Calculated properties

PBEsol on HSE06 geometries predicts that the vacancy–vacancy complex (VO–VHf) in ferroelectric orthorhombic hafnium dioxide (charge -3, spin 1/2, on the O site with 3 Hf at a mean 2.10 Å, about C1 symmetry, nucleus: Hf with 6 O at 2.01 to 2.24 Å, 3.5 Å from the atom with the most spin) (remark: the electron may be partly the host's own) has an integrated spin magnetization in the atom's Voronoi volume of 0.240 electrons. DFT-r2SCAN gives the 12 O atoms (those within 4 Å of the defect) at an O vacancy holding one H (charge -1; as H on metal; the missing O was bonded to 1 In and 2 Zn; nearest metals Zn at 1.9 Å, Zn at 2.3 Å, Zn at 2.9 Å, In at 2.9 Å and Zn at 3.3 Å) in a-In–Ga–Zn–O with cation ratio In:Ga:Zn = 1:1:2 (remark: not checked against measurements; a learned potential made the glass; it may ionize in a larger cell; metals trap two of the electrons, and in HSE06 such forms are almost never as stable as charge +1; includes a lasting rearrangement of the glass; without the cell's charged background, about 0.2 eV higher per unit of positive charge) a mean O 1s binding energy shift in the initial-state approximation, relative to the same atoms without the defect of 0.12 eV. RPBE//rev-vdW-DF2 gives the reaction Mo((CH3)3CN)(NH3)* → Mo((CH3)3CN)(NH2)* + H* on Mo/N-terminated β-Mo2N(001) (remark: the program warned about an electronic state) an intrinsic activation energy of the surface step, from the adsorbed reactant of 0.39 eV. rev-vdW-DF2 gives O2 adsorbed on Ru(10-11) (remark: this method missed its lab check on binding energies; some starts fell apart, so it may be short-lived) a harmonic ΔG_ads at 200 °C, 10 Pa of -1.25 eV, a harmonic ΔG_ads at 300 °C, 10 Pa of -1.01 eV and a harmonic ΔG_ads at 400 °C, 10 Pa of -0.77 eV. B3LYP-D4/C-PCM with no outer waters predicts that aqueous [NbO(H2PO4)(OH)2(H2O)2] (distorted octahedral, singlet, ligand bound by 1 phosphoryl O, protonated at phosphoryl O ×2; ligand, in any protonation state: phosphate) has a bond length from Nb to the ligand's phosphoryl O of 2.081 Å, a length of the terminal Nb–oxo bond of 1.729 Å, a shortest Nb–O(hydroxide) distance of 1.929 Å, a longest Nb–O(hydroxo) distance of 1.960 Å, a shortest Nb–OH2 bond length of 2.238 Å and a longest Nb–water bond distance of 2.451 Å. ωB97M-V//r²SCAN+rVV10 with a CCSD(T) cluster correction predicts that the reaction Si2H6(g) + H* → SiH3* + SiH4(g) (exchange with a surface group; the molecule's Si atom gives one of its own H atoms to the leaving group, and takes the surface's) at a surface Si atom on H-terminated Si0.5Ge0.5(001)-(2×1) at the in-plane lattice parameter of Si (−2.0% strain) (lateral cell area of 2.36 nm²) (remark: not checked against measurements; one random arrangement of the alloy) has an adsorption energy before reaction (negative if bound) of -0.48 eV, a reaction energy after desorption of the gaseous product, relative to the separated reactants of -0.35 eV, a reaction energy ΔE, separated reactants → adsorbed products (before desorption) of -0.54 eV and a product desorption energy of 0.20 eV. r²SCAN with semicore states predicts that an O atom (bonded to 2 In and 2 Zn at 1.92 to 2.17 Å) in a-In–Ga–Zn–O with cation ratio In:Ga:Zn = 2:1:1 (defect-free, melt-quenched sample 3) (remark: such values missed their lab check; a learned potential made the glass) has a ¹⁷O quadrupole coupling constant (C_Q) of 0.72 MHz. r²SCAN+rVV10 gives the etch step (*O)2SiF2 + H2O(g) → (*O)SiF2(OH) + *OH (H2O breaking the Si-O back bond; once the site has reacted with 1 HF) on low-cristobalite SiO2(101) surface with 4.9 F per 100 Å² (1.63 nm² slab model) a dipole change Δμ per cell along the outward surface normal (adsorbed-product state minus starting surface) of 0.29 e Å. DFT-r2SCAN predicts that R3m-structured InGaZnO4 with 7.7×10²⁰ Ti atoms per cubic centimeter in place of 6.25% of its In atoms (ordered uncharged dopants in a crystal with separate gallium and zinc layers, r2SCAN-optimized lattice of the undoped material, spin-orbit effects ignored) (remark: the same calculation in HSE06 missed its lab check) has an optical effective mass for E ∥ c (pure host, rigid bands, equal electron count) of 0.395 m0 and a conductivity effective mass perpendicular to c (pristine host, rigid-band model, same electron density) of 0.389 m0. r²SCAN+rVV10//rev-vdW-DF2 predicts that SiFCH3(ads) on Si-terminated MoSi2(112), tetragonal phase (remark: the same calculation in rev-vdW-DF2 missed its lab check) has an E_form using CH4, SiH4, HF and H2 gases as references of -1.68 eV. ωB97M-V//ωB97X-D3(BJ) predicts that the gas-phase dissociative ionization e⁻ + SiH(NMe2)2 → Si(NMe2)2⁺ + H + 2 e⁻ (remark: not checked against measurements) has a thermochemical reaction threshold ΔE(0 K) of 9.29 eV. HSE06 (partly with r²SCAN force constants) + T-matrix and Boltzmann transport predicts that Cu replacing Al (CuAl) in corundum (aluminium oxide) (neutral defect with 2 unpaired electrons, concentration 1 × 10²⁰ cm⁻³) (remark: the same calculation in r2SCAN missed its lab check; leaves out scattering by the defect's spin or reorientation) has a phonon thermal conductivity normal to the c-axis at 300 K of 32.9 W/mK and a κL ∥ c at 300 K of 34.1 W/mK. ωB97M-V/SMD//B3LYP-D4 with 12 explicit outer waters plus a DLPNO-CCSD(T) correction found without them gives the aqueous equilibrium [Al(H2O)6]³⁺ + C3H5O3⁻ ⇌ [Al(C3H5O3)(H2O)4]²⁺ + 2 H2O (ligand, in any protonation state: L-lactate) (remark: the same calculation in ωB97M-V/SMD missed its lab check; the method's mean absolute error on like measurements is 2.3 log units) a base-10 logarithm of the binding constant K at 25 °C of 6.6. r²SCAN+rVV10 predicts that layered hexagonal (held flat) AlN with Yb on 33.3% of the cation sites (stress-free, one quasi-random Al32Yb16N48 cell) has an average Bader charge of Al of 2.50 e, an average Bader charge of Yb of 1.91 e and an average Bader charge of N of -2.30 e. r²SCAN+rVV10 predicts that wurtzite AlN with Mg on 16.7% of the cation sites and Hf on 16.7% of the cation sites ((0001) film at +2% biaxial strain, one quasi-random Al32Mg8Hf8N48 cell, single domain) (remark: not checked against measurements) has a piezoelectric tensor component e33 of 3.10 C/m², a piezoelectric tensor component e31 of -0.64 C/m², a piezoelectric tensor component e15 of -0.15 C/m² and an e31,f piezoelectric coefficient of a substrate-clamped film of -2.75 C/m². HSE06 on r²SCAN geometries gives an O atom (bonded to 4 Ga; 3.86 Å from the defect) at interstitial H (charge +1; as a hydroxyl; nearest metals Ga at 2.3 Å, Ga at 2.6 Å, Ga at 2.7 Å, Ga at 2.8 Å and Ga at 2.9 Å) in a-Ga2O3 (remark: such values missed their lab check; a learned potential made the glass; includes a lasting rearrangement of the glass) a ¹⁷O quadrupole coupling constant (C_Q) of 2.88 MHz. PBE0-D4//rev-vdW-DF2 predicts that solid Ti(C13H28N3)(C5H5)2 (C13H28N3 has SMILES CC(C)N=C([N-]C(C)C)N(C(C)C)C(C)C) (molecular crystal in the P21/c structure, primitive cell of 4 formula units) (remark: the same calculation in rev-vdW-DF2 missed its lab check on differences between like compounds) has a static sublimation energy without vibrational contributions of 115.0 kJ/mol, a ΔH_sub(298 K) estimated as ΔE_static − 2RT of 110.0 kJ/mol and a ΔE_disp (D4 part of the static sublimation energy) of 133.5 kJ/mol. RPBE predicts that the Ru vacancy on the Si-terminated (111) surface of CsCl-type RuSi (lowest-energy termination, no surface reconstruction) (remark: the same calculation in r2SCAN missed its lab check on pure metals' adatoms; this ideal face wouldn't be stable in equilibrium) has an activation energy for migration of 2.36 eV and a Q (E_f + Em) for the stoichiometric crystal at 300 °C of 2.78 eV. TASK on r²SCAN geometries gives InAs:Se (F-43m, N_Se = 6.6×10²⁰ cm⁻³, 3.7% of As sites) (neutral dopants in a periodic supercell, lattice constants fixed at the undoped r2SCAN+rVV10 values, without SOC) (remark: not checked against measurements; the sampled k-points may miss some valleys) a penetration of the Fermi level into the conduction band of 1.296 eV. HSE06 (relaxed in HSE06) predicts that interstitial H in amorphous In-Zn oxide (In:Zn = 1:5) (150-atom sample no. 5, Fermi level at the conduction band minimum, against ½H2) (remark: a learned potential made the glass; not checked against measurements; includes a lasting rearrangement of the glass) has a formation energy of the charge -1 defect at its most stable site as an OH group with two electrons trapped alongside of 0.45 eV. r²SCAN+rVV10 gives H(ads) on bare Cu(110), atomic adsorption (θ = 0.93 nm⁻²) a slab deformation energy of 0.04 eV, an E_int between the deformed adsorbate and surface of -2.69 eV, an adsorption energy contribution from nonlocal vdW correlation of -0.03 eV, a ZPE change on adsorption of 0.17 eV and an ω_max of the adsorbate (harmonic) of 1286 cm⁻¹. ωB97M(2)//PBE0-D3(BJ) predicts that the gas-phase reaction Si(CH3)3(N(C(CH3)(NCH3))(CH3)) → Si(CH2)(CH3)(N(C(CH3)(NCH3))(CH3)) + CH4 (remark: not checked against measurements) has a 298 K enthalpy of reaction of 169.9 kJ/mol. DFT-r2SCAN gives an O atom (bonded to 2 In and 1 Zn at 1.93 to 2.14 Å) in a-In–Ga–Zn–O with cation ratio In:Ga:Zn = 3:1:2 (defect-free, melt-quenched sample 3) (remark: such values missed their lab check; a learned potential made the glass) a ¹⁷O quadrupole coupling constant (C_Q) of 2.90 MHz and a quadrupolar asymmetry parameter ηQ of 0.65. DFT-r2SCAN gives the H–Cd complex (H(i)–Cd(Ga)) in zinc-blende gallium monophosphide (space group F-43m, no. 216) (charge 0, C3v symmetry, local vibrational mode: the highest of 4, mainly a stretch of P-H) a fraction of the mode's kinetic energy localized on the defect's H atom of 0.98, a fractional contribution to the mode kinetic energy from a P neighbour 1.40 Å away from the H of the defect of 0.02 and an angle between ⟨111⟩ and the displacement of the defect H atom of 0 deg.